First-principles data

Within ωB97M-V//ωB97X-D3(BJ), the removal of one oxygen atom from an isolated RuO2H molecule to leave Ru(O)H (remark: not checked against measurements; unsure, as CCSD(T) disagrees) is found to have a bond strength (BDE, 0 K) of 4.87 eV.